First-principles data

DFT (r2SCAN) predicts that Si substituting for Al at the Σ11 (113)[1-10] symmetric tilt grain boundary in L12 Al3Sc (substituting on the most open Al site, one solute atom per 1.11 nm²) (remark: not checked against measurements) has a segregation energy from a substitutional site in bulk Al3Sc (negative if bound) of 0.04 eV.
r²SCAN molecular dynamics gives one impact of a neutral 25 eV Ar atom on Si(100)-(2×1):Br with one Br per dimer Si atom (incident along the normal, on a line that passes 0.53 Å from Si 2.5 Å below the top and 1.39 Å from Si 3.8 Å below the top, slab at 0 K, depths below the host's highest atom, negative above it) (remark: one trajectory, not a mean) a kinetic energy of the slab (at 37.9 fs) of 0.74 eV, a kinetic energy of the slab (at 44.1 fs) of 0.86 eV, a kinetic energy of the slab (at 64.2 fs) of 5.45 eV, a kinetic energy of the slab (at 86.2 fs) of 13.19 eV, a kinetic energy of the slab (at 239.2 fs) of 7.65 eV and a kinetic energy of the slab (at 356.8 fs) of 5.33 eV.
DFT-PBEsol gives randomly placed interstitial O atoms in Ru2Al3 [#139] (12.0 per 100 lattice sites) (remark: a cell changed shape, which a film might not allow) a density of 6.63 g/cm³ and a volume change from the perfect crystal with as many sites (uncertain by 0.5 points or more) of 8.8 %.
DFT-PBEsol gives polar orthorhombic (Pca21) ZrO2 with Mo on 12.5% of the cation sites and compensating vacancies on 6.25% of the cation sites (stress-free, one quasi-random Zr26Mo4O64 cell, uniform polarization reversal with oxygen crossing the cation planes, through Pbcm) (remark: the same calculation in r2SCAN+rVV10 missed its lab check; real films switch at far lower fields) an intrinsic coercive field from the path's steepest slope (forward) of 25.0 MV/cm and an intrinsic coercive field from the path's steepest slope (backward) of 20.0 MV/cm.
rev-vdW-DF2 predicts that the dissociation step *RhH(CO)3 → *RhH(CO)2 + *CO on the (111) facet of Rh has a Rh-O distance in the transition state (breaking bond) of 2.68 Å, a magnitude of the transition state's imaginary frequency (rigid slab) of 67 cm-1, a net Bader charge on the adsorbate in the transition state of -0.43 e and a zero-point correction to the forward barrier of -0.02 eV.
transition-state theory on r²SCAN+rVV10 predicts that bis(ethylcyclopentadienyl)ruthenium adsorbed on a full inhibitor layer of 1,2,4-triazole (bound by triazole + NH2* → C2H2N3* + NH3; 3.4 per nm²), less one molecule per cell, on a-Si3N4 with an areal density of 4.3 per nm² for NH2 and 4.3 per nm² for NH (1.16 nm² cell) (remark: not checked against measurements; one patch of a glass that a learned potential made; the slab has a lower form; with estimated vibrations) has a Arrhenius activation energy of molecular desorption (250 °C) of 1.01 eV, a log10 of the prefactor of molecular desorption in s⁻¹ (250 °C) of 18.2, a log10 of the rate constant of molecular desorption in s⁻¹ (150 °C) of 6.2, a log10 of the rate constant of molecular desorption in s⁻¹ (250 °C) of 8.5 and a log10 of the rate constant of molecular desorption in s⁻¹ (350 °C) of 10.0.
CCSD(T)//ωB97X-D3(BJ) gives the gas-phase dissociative ionization e⁻ + HfMeCl2 → HfCl2 + CH3⁺ + 2 e⁻ (remark: not checked against measurements; spin-contaminated) a thermochemical threshold energy at 0 K of 12.84 eV.
r²SCAN + T-matrix and Boltzmann transport predicts that F(O) in rock salt magnesium oxide (charge +1, no free-carrier scattering, 1e20 defects/cm³) (remark: this method missed its lab check on dopants that give free carriers; the defect's scattering is probably a little low) has a lattice thermal conductivity at 300 K (with only the defect's force-constant change) of 49.4 W/(m K).